Simulation summary

Calculations on the N-Ti pair (N$_{\mathrm{i}}$–Ti$_{\mathrm{Hf}}$) in m-HfO$_2$ (M$_{tot}$ = 0 μ_B at q = +1, M$_{tot}$ = 1 μ_B at q = 0, metastable state at q = 0) with HISS (remark: one charge is never the lowest (negative U)) yield a configuration coordinate displacement ΔQ for the +1/0 transition of 1.76 amu^½ Å and a maximum atomic displacement between charge states +1 and 0 of 0.15 Å. Calculations on a Ga atom (bonded to 4 O at 1.79 to 1.87 Å) (the higher in coupling of 2 such) in amorphous Ga-Zn oxide (Ga:Zn = 2:1) (defect-free, quenched sample 4) with LAK on r2SCAN geometries (remark: such values missed their lab check; a learned potential made the glass) yield a C_Q (e²qQ/h) of ⁷¹Ga of 21.6 MHz. Calculations on the aqueous oxidation of the Ge-Si bond of GeH2(OH)-SiH3 (a cluster model of SiGe) by H2O2 with HF (3 further explicit waters, etchant at 1 mol/L, its parts already together, multistep oxidation) with PBE0-D3(BJ)/SMD//B3LYP-D4 (remark: this method missed its lab check; no saddle was found, so a constrained structure stands in for it) yield a ΔG‡(TS1) vs. separated reactants (Si–F formation, 25 °C) of 71.1 kJ mol⁻¹. With LDA, we obtain for a CuInP$_2$Se$_6$ monolayer with the CuInP$_2$S$_6$ prototype structure (-1% equibiaxial strain, geometry optimization from a polar initial guess, dipole moment upward) (remark: not checked against measurements) a VBM energy with the top-side vacuum level set to zero of -5.422 eV and a conduction-band minimum (CBM) measured from the upper-surface vacuum level of -4.431 eV. With RPBE, we obtain for diffusion of the pair of substitutional Cu and a vacancy on Ru sites along the Σ5 (310)[001] symmetric tilt grain boundary in CsCl-type RuAl (remark: not checked against measurements; may depend on the cell's width) an E$_{seg}$ relative to the same defect in bulk RuAl (negative = bound) of -0.84 eV. Calculations on an O atom (neighbours Ga at 1.86 Å (which has 5 O), Ga at 1.88 Å (4 O), Ga at 2.01 Å (4 O); 2.1 Å from the defect) at an O vacancy (charge +2; the missing O was bonded to 3 Ga; nearest metals Ga at 1.9 Å, Ga at 2.2 Å, Ga at 2.9 Å, Ga at 3.0 Å and Ga at 3.2 Å) in am-Ga$_2$O$_3$ (1 eV line broadening, absolute energy scale set by the measured peak of ZnO) with r2SCAN with a full core hole (remark: not checked against measurements; a learned potential made the glass; includes a lasting rearrangement of the glass) yield an O K-edge absorption intensity at the top of peak 1 of 5 (as a cross section) of 1.46 Mb, an oxygen K-edge photoabsorption cross section at peak 2 of 5 of 0.85 Mb, an O K-edge XAS peak height (absolute cross section, 3rd of 5 peaks) of 0.76 Mb, an O K-edge XAS peak cross-section (peak 4 of 5) of 0.56 Mb and an O K-edge XAS peak cross-section (peak 5 of 5) of 0.61 Mb. With G0W0@ωB97X-D3(BJ)//ωB97X-D3(BJ), we obtain for gaseous BMe2(SiMe3) (name: dimethyl(trimethylsilyl)borane) a binding energy of occupied level 1 counted down from the HOMO, degenerate levels counted once of 9.2 eV, a binding energy of occupied level 2 counted down from the HOMO, degenerate levels counted once of 10.7 eV, a binding energy of occupied level 3 counted down from the HOMO, degenerate levels counted once of 11.5 eV, a binding energy of occupied level 4 counted down from the HOMO, degenerate levels counted once of 13.5 eV, a binding energy of occupied level 5 counted down from the HOMO, degenerate levels counted once of 13.9 eV and a binding energy of occupied level 6 counted down from the HOMO, degenerate levels counted once of 14.2 eV. With DD-PBE0 on HSE06 geometries, we obtain for the Si-C pair (Si$_{\mathrm{Al}}$–C$_{\mathrm{Al}}$) in α-Al$_2$O$_3$ (charge +1, spin 1/2, about C3 symmetry, nucleus: O with 4 Al at 1.84 to 1.96 Å, 2.57 Å from the atom with the most spin, mean of 3 alike) a ¹⁷O isotropic hyperfine coupling constant of -6.92 MHz, a ¹⁷O dipolar hyperfine coupling T (A∥ = a$_{iso}$ + 2T) of -2.76 MHz, a ¹⁷O quadrupole coupling constant of 2.50 MHz and a net spin within the atom's Voronoi cell of 0.017 electrons. With HSE06, we obtain for C on Si's site near the interface of SiO2 on 4H-SiC(1-100) (2.1 Å into the 4H-SiC from interface 2, at a site bonded to 4 C, Fermi level at the VBM of 4H-SiC, against graphite and Si) (remark: one site in one model; not checked against measurements) a defect formation energy E$_f$ for q = 0 of 3.44 eV. Calculations on the Na-Hf pair (Na$_{\mathrm{i}}$–Hf$_{\mathrm{Si}}$) in alpha-quartz SiO$_2$ (P3$_2$21) (charge 0, spin 1/2, about C1 symmetry, nucleus: Na with 6 O at 2.12 to 2.47 Å, part of the defect, 3.2 Å from the atom with the most spin) with HSE06 (remark: this charge is never the stable one; the isotropic part lacks core polarization) yield a smallest-magnitude principal value of the ²³Na hyperfine tensor of 16.0 MHz, a principal ²³Na hyperfine coupling constant (intermediate in magnitude) of 16.2 MHz and a largest-magnitude principal value of the ²³Na hyperfine tensor of 17.7 MHz. With HSE06 on r2SCAN+rVV10 geometries, we obtain for a 4-layer stack of GaS in AbbA CaaC AccA CaaC stacking (sites lettered from the bottom, anions in capitals) (remark: not checked against measurements) a layer-projected weight of the conduction band minimum (CBM) on layer 1 from the bottom of 6 %, a layer-projected weight of the conduction band minimum (CBM) on layer 2 from the bottom of 33 %, a layer-projected weight of the conduction band minimum (CBM) on layer 3 from the bottom of 44 % and a layer-projected weight of the conduction band minimum (CBM) on layer 4 from the bottom of 17 %. With ωB97M-V/SMD//B3LYP-D4 with no outer waters, we obtain for the aqueous conversion of [Hf(H3SiO4)2(OH)4]²⁻ (octahedral, singlet, ligand bound by 2 O, protonated at O ×6) to [Hf(H2SiO4)(H3SiO4)(OH)3]²⁻ (octahedral, singlet, ligand bound by 3 O, protonated at O ×5) (balanced by liquid water; ligand, in any protonation state: silicate) (remark: not checked against measurements) a standard Gibbs energy change at 25 °C of 16.4 kJ mol⁻¹. Calculations on gaseous Al(C5Me5)2H (from the crystal with space group Pbca, 8 formula units per primitive cell) with rev-vdW-DF2 yield a dipole moment of 1.46 D and a mean r(Al–C) of 2.272 Å. Calculations on the reaction Ge-H* + ZrCl4 → Ge-ZrCl3* + HCl (ligand exchange on a hydrogen-ended surface) on dimerized Ge(100)-(2×1), θ(H) = 1 ML, one H on every dimer atom (surface cell area 1.28 nm²) with transition-state theory on rev-vdW-DF2//r2SCAN+rVV10 (remark: not checked against measurements; the products lie above the transition state) yield a log10 of the number of barrier crossings per second per free site from the gas at 1 Torr, 100 °C of -10.2, a log10 of the number of barrier crossings per second per free site from the gas at 1 Torr, 200 °C of -7.7, a log10 of the number of barrier crossings per second per free site from the gas at 1 Torr, 300 °C of -6.0, a log10 of the number of barrier crossings per second per free site from the gas at 1 Torr, 400 °C of -4.8, a log10 of the rate constant in s⁻¹ from the adsorbed state at 100 °C of -4.4 and a log10 of the rate constant in s⁻¹ from the adsorbed state at 200 °C of -0.7. Calculations on an N atom (bonded to 2 Si at 1.73 to 1.74 Å and 1 Ga at 1.88 Å; 2.9 Å from the defect's centre; 1.1 Å into the amorphous Si3N4 from the interface at the metal face (0001) of Al0.25Ga0.75N) at an N dangling bond (backed by two Si and one Ga) (charge -1; 1.3 Å into the amorphous Si3N4 from the interface at the metal face (0001) of Al0.25Ga0.75N) in a stack of Si$_3$N$_4$ on the polar planes of Al$_{0.25}$Ga$_{0.75}$N with HSE06 ΔSCF (remark: atoms' shifts narrowly missed their lab check; one small model of the interface; includes this model's interface dipole) yield a N 1s core-level shift relative to the mean binding energy inside defect-free Al$_{0.25}$Ga$_{0.75}$N of -1.06 eV. With HSE06 + one-dimensional multiphonon theory, we obtain for the vacancy-vacancy pair (V$_{\mathrm{O}}$–V$_{\mathrm{O}}$) in Hf1 O4 Zr1 (Pc) (O sites coordinated by 2 Hf + 2 Zr (mean bond 2.19 Å) and by 2 Hf + 2 Zr (mean bond 2.19 Å), magnetic moment 1 μB for q = -1 and 0 μB for q = -2, q = -2 in its metastable geometry) (remark: one charge is never the lowest (negative U); such values missed their lab check badly, and real capture can be far faster) a σ$_n$ (direct multiphonon, 300 K, q = -1) of 5.3e-17 cm², a σ$_n$ (direct multiphonon, 150 K, q = -1) of 1.8e-17 cm², a σ$_n$ (direct multiphonon, 450 K, q = -1) of 8.2e-17 cm², an electron trapping coefficient at room temperature via direct multiphonon emission, trap charge state -1 prior to capture of 4.6e-10 cm³/s and an activation energy of the electron capture cross-section near 300 K, charge state -1 of 0.03 eV. With r2SCAN+rVV10 on rev-vdW-DF2 geometries, we obtain for an ordered monolayer of the phosphonic acid C11H26NO3P (R-PO(OH)2 → RPO3H* + ½ H2, R = 11-aminoundecyl) on (111) face of bare silver (molecular coverage 3.47 nm⁻², 1 per periodic cell) (remark: this kind of calculation missed its lab check; such changes were mostly too negative) a work function change upon coating of -1.15 eV. Calculations on a Ga vacancy near the interface of pseudomorphic Al0.5Ga0.5N on GaN(0001) (6.2 Å into the GaN from interface 1, the Ga face, (0001), of GaN against Al0.5Ga0.5N, at a site bonded to 4 N) with HSE06 (remark: one site in one model; a metastable level; the defect moves or rebonds away from this site; a broken-symmetry spin state; this method missed its lab check; includes rebonding) yield a vertical transition level relative to the valence band maximum of GaN, q = +2 → +1 of 2.00 eV, a reorganisation energy released in charge state +1 after vertical charge transition from +2 of 1.03 eV and a configuration coordinate displacement ΔQ for the +2/+1 transition of 12.0 amu^½ Å. With r2SCAN+rVV10, we obtain for the etch step *OH + *OH → *O + H2O(g) (H2O forming from OH and a neighbouring OH; once the site has reacted with 2 HCl) on bare rutile GeO2(110) (1.07 nm² cell) (remark: sensitive to the slab's thickness) an outward dipole moment of the cell at the TS relative to the unreacted surface of -0.12 e Å, a vacuum-referenced energy of the slab's highest occupied state after reaction and desorption of any volatile product of -8.38 eV, a lowest unoccupied orbital energy ε$_{LUMO}$ of the slab relative to E$_{vac}$ (post-step, any volatile product removed) of -6.26 eV and a change in outward dipole moment per cell after the reaction step and removal of any gaseous product, relative to the surface before the step of -0.25 e Å. With r2SCAN+rVV10//rev-vdW-DF2, we obtain for atomic H on mixed-terminated (Al/Rh) RhAl(110) precovered with 3.0 N(CH$_3$)$_2$ species per nm² (1.01 nm² surface supercell) (remark: the same calculation in rev-vdW-DF2 missed its lab check on clean surfaces) a ΔE$_f$ (vs. H$_2$(g)) of -0.60 eV and a ΔE$_{ads}$ relative to the clean surface (positive = weaker adsorption) of 0.00 eV. Calculations on a Ga atom (bonded to 4 O; 3.60 Å from the defect) at an O vacancy holding one H (charge +1; as H on metal; the missing O was bonded to 1 In and 2 Ga; nearest metals Ga at 1.7 Å, In at 2.2 Å, Ga at 2.8 Å, Ga at 3.0 Å and Ga at 3.3 Å) in amorphous In-Ga oxide (In:Ga = 1:5) with LAK on r2SCAN geometries (remark: such values missed their lab check; a learned potential made the glass; includes a lasting rearrangement of the glass) yield a C_Q (e²qQ/h) of ⁷¹Ga of -21.8 MHz. With r2SCAN, we obtain for Os substituting for Sn (Os$_{\mathrm{Sn}}$) in tetragonal rutile SnO$_2$ (lowest-energy structure taken separately for each charge) (remark: not checked against measurements) a (+/0) level relative to the valence band maximum of 1.45 eV, a pressure coefficient of ε(+1/0) − E$_V$ of 7 meV/GPa and a pressure coefficient of the energy separation from the (+1/0) level up to the CBM of 46 meV/GPa. Calculations on Ge substituting for S (Ge$_{\mathrm{S}}$) in cubic S3 Se1 Zn4 (P$\bar{4}$3m) (ordered compound, μ$_i$ set to the pure elements) with HSE06 (remark: not checked against measurements) yield a formation energy at the VBM for charge state -2 of 8.88 eV. Calculations on a Ga atom (bonded to 4 O; 2.70 Å from the defect) at an O vacancy holding one H (charge -1; as H on metal; the missing O was bonded to 3 Ga; nearest metals Ga at 1.8 Å, Ga at 1.8 Å, Ga at 1.9 Å, Zn at 3.6 Å and Ga at 3.6 Å) in amorphous GaZnO_x (Ga/Zn = 5/1) with LAK on r2SCAN geometries (remark: such values missed their lab check; a learned potential made the glass; metals trap two of the electrons) yield a C_Q (e²qQ/h) of ⁷¹Ga of 19.5 MHz. With r2SCAN+rVV10, we obtain for the band of the O-H stretch of OH bonded to two Zr (one mode per cell) at the reacting site after the step O-H* + MoO2Cl2 → O-MoO2Cl* + HCl on (001) facet of monoclinic ZrO$_2$ hydroxylated to 7.5 bridging OH sites per nm² (1.1 nm² supercell) (remark: not checked against measurements; the product may have lower forms) an infrared intensity per cell for polarization perpendicular to the surface of 30 km/mol. With HSE06 on r2SCAN geometries, we obtain for InGaZnO4 (R3m) with I on 2.78% of the O sites (1.4×10²¹ cm⁻³) (crystal with Ga and Zn in separate layers, periodic array of neutral dopants, site beside 1 Ga and 3 Zn, at the undoped r2SCAN lattice, no spin-orbit coupling) (remark: not checked against measurements) a Fermi level position above the CBM (pristine host, same electron density, compensating jellium) of 1.374 eV. Calculations on the band of the rock of SH2 bonded to Zn (mixed with the wag of SH2 bonded to Zn; the lower in wavenumber of 2 such; 2 modes per cell) at the reacting site before the step S-H* + HfCl4 → S-HfCl3* + HCl on zinc-blende ZnS(110), with one H2S for each top Zn, a third of them split into SH and H (1.2 nm² cell) with PBEsol yield an intensity-weighted average harmonic wavenumber of 633 cm⁻¹. With rev-vdW-DF2 on r2SCAN+rVV10 geometries, we obtain for the reaction Si-CH3 + H2S → Si-SH + CH4 of one molecule with one Si-CH3 bond in porous organosilicate glass (SiCOH) with a CH3:Si ratio of 2:3 (Si$_{27}$C$_{18}$O$_{45}$H$_{54}$ model) (at one 1.84 Å bond picked as typical, with the attacked Si bonded to O at 1.62, O at 1.62, O at 1.64 and C at 1.84 Å, and the leaving C to H at 1.09, H at 1.09, H at 1.10 and Si at 1.84 Å at angles of 111°, 111° and 111° to the bond) (remark: barely checked against measurements; the glass is a bond-switching model; probably about 0.2 eV too low, to judge by coupled cluster on molecules) a barrier height ΔE‡ relative to the infinitely separated molecule and glass of 2.18 eV and an E$_{TS}$ − E(lowest state of the molecule beside the bond) of 2.52 eV. With RPBE//rev-vdW-DF2, we obtain for the surface reaction SiHN(CH$_2$CH(CH$_3$)(O))(CH$_3$)$_2$(ads) → dmap(ads) + SiH(ads) on Ni(111) (dmap: 1-dimethylamino-2-propoxide) an intrinsic activation energy of the surface step, from the adsorbed reactant of 0.13 eV. With HSE06, we obtain for the Ge-C pair (Ge$_{\mathrm{Al}}$–C$_{\mathrm{N}}$) in wurtzite AlN (charge +1, spin 1/2, about Cs symmetry, nucleus: C with 1 Ge at 1.89 Å and 3 Al at 1.97 to 2.10 Å, part of the defect and with the most spin) a ¹³C hyperfine A-tensor eigenvalue closest to zero of -27.4 MHz, an intermediate-magnitude principal value of the ¹³C hyperfine tensor of -27.7 MHz, a largest-magnitude principal value of the ¹³C hyperfine tensor of 139 MHz and a part of the ¹³C hyperfine constant a$_{iso}$ due to core-electron spin polarization of -62.6 MHz. Calculations on antipolar Pbca-ZrO$_2$ with 6.25% of the host cations replaced by strontium and 3.12% of the oxygen sites left vacant to compensate (coherent with the (001) plane of the polar phase at -2% biaxial strain, in its own most stable orientation, one SQS supercell (Zr$_{30}$Sr$_2$O$_{62}$)) with PBEsol (remark: not checked against measurements) yield a shortest cell edge in the pseudocubic setting of 4.955 Å, a median of the three pseudocubic lattice parameters of 5.173 Å and a longest pseudocubic axis of 5.276 Å. With rev-vdW-DF2, we obtain for the band of the rock of CH3 bonded to N (mixed with the antisymmetric N-C stretch of CH3 bonded to N; the 4th highest in wavenumber of 4 such; one mode per cell) at the reacting site after the step N-H* + SiMe3(NMe2) → N-SiMe2(NMe2)* + CH4 on β-Si$_3$N$_4$(0001) with 6.0 NH$_2$/nm² and 6.0 NH/nm² (1.5 nm² supercell) (remark: such values missed their lab check in r2SCAN+rVV10; the product may have lower forms) a harmonic frequency ω of 1046 cm⁻¹.